Simulation summary

B on Si's site next to interstitial C in diamond cubic Si (Fd-3m) (charge 0, spin 1/2, about C2v symmetry, nucleus: Si with 4 Si at 2.34 to 2.36 Å, 6.57 Å from the atom with the most spin, mean of 4 alike) was studied in r2SCAN on HSE06 geometries (remark: rough, as it's sensitive to the k-mesh; the isotropic part lacks core polarization), where its isotropic hyperfine interaction with the ²⁹Si nucleus equals -5.90 MHz and its anisotropic HF interaction constant b for ²⁹Si (defined by A∥ = a + 2b) equals -0.42 MHz.